DFT results

When rhombohedral ordered LiTa0.125Nb0.875O3 (R3, No. 146) is calculated with PBE0, the formation energy is -2.70 eV per atom.

When Mn3Ga2Al2 (C2/m) is calculated with r2SCAN, the formation energy is -0.23 eV per atom.

We ran r2SCAN on triclinic CrTi7(CO3)16 (P-1, No. 2) and found that its formation energy is -1.91 eV per atom.

When tetragonal In2TeSe2 (I41md, No. 109) is calculated with r2SCAN+rVV10, the formation energy is -0.58 eV per atom.

When orthorhombic Cd2ZnS3 (Imm2, No. 44) is calculated with HSE06+D3, the formation energy is -0.81 eV per atom.

When cubic Mn2FeRh (F-43m, No. 216) is calculated with r2SCAN, the formation energy is -0.16 eV per atom.

We ran r2SCAN on PrPa2O6 (Immm) and found that its formation energy is -3.90 eV per atom.

We ran r2SCAN on orthorhombic Sc3MgIn (Cmcm, No. 63) and found that its formation energy is -0.29 eV per atom.